Simulation summary

With LAK ΔSCF on r2SCAN geometries, we obtain for a Zn atom (neighbours O at 1.96, 2.00 and 2.03 Å; H at 1.57 Å; nearest metal Zn at 2.72 Å; 1.57 Å from the defect) at an O vacancy holding one H (charge +1; as H on metal; the missing O was bonded to 1 In, 1 Ga and 2 Zn; nearest metals Ga at 2.0 Å, Zn at 2.2 Å, Zn at 2.4 Å, In at 3.0 Å and Ga at 3.1 Å) in amorphous-phase InGaZnO₄ (remark: not checked against measurements; a learned potential made the glass; without the cell's charged background, about 0.2 eV higher per unit of positive charge) a core-level Zn 2p binding-energy shift (relative to its element's mean in the defect-free film) of 0.07 eV.
With r2SCAN ΔSCF, we obtain for a Zn atom (neighbours O at 1.90, 2.00, 2.02 and 2.05 Å; nearest metal Zn at 2.91 Å; 2.43 Å from the defect) at interstitial H (charge +1; as a hydroxyl; nearest metals Zn at 2.3 Å, Zn at 2.4 Å, Zn at 2.8 Å, In at 2.9 Å and Zn at 2.9 Å) in amorphous 4:2:3 indium-gallium-zinc oxide (remark: not checked against measurements; a learned potential made the glass; without the cell's charged background, about 0.2 eV higher per unit of positive charge) a core-level Zn 2p binding-energy shift (relative to its element's mean in the defect-free film) of 0.08 eV.
Calculations on a Zn atom (neighbours O at 1.94, 1.94, 1.96 and 2.04 Å; nearest metal Zn at 2.97 Å) in amorphous 5:1:3 indium-gallium-zinc oxide (melt-quench model no. 2, without defects) with r2SCAN ΔSCF (remark: not checked against measurements; a learned potential made the glass) yield a core-level Zn 2p binding-energy shift (relative to its element's mean in the defect-free film) of -0.18 eV.
Calculations on a Zn atom (with a share of the trapped electrons; neighbours O at 1.93 and 2.03 Å; nearest metal Zn at 2.42 Å; 1.53 Å from the defect) at an O vacancy (charge 0; the missing O was bonded to 1 In and 3 Zn; nearest metals Zn at 1.5 Å, Zn at 1.7 Å, Zn at 1.8 Å, In at 2.3 Å and Zn at 3.3 Å) in amorphous 1:1:4 indium-gallium-zinc oxide with LAK ΔSCF on r2SCAN geometries (remark: not checked against measurements; a learned potential made the glass) yield a core-level Zn 2p binding-energy shift (relative to its element's mean in the defect-free film) of 0.80 eV.